When Mg4La4N4SO3 [Cm] is calculated with PBEsol (remark: doubtful: the cell and its end members may not have kept one structure), the energy of mixing from MgLaNO and MgLaNS in the Pmc21 structure is 71.80 meV/atom.